Calculated properties

According to AM05, GaAlIn2NSb3 (Pmm2, no. 25) (remark: doubtful: it includes the strain energy of another functional's geometry) has an enthalpy of mixing ΔH_mix from the Pmm2 end members In2Al2NSb3 and In2Ga2NSb3 of 40.41 meV atom⁻¹.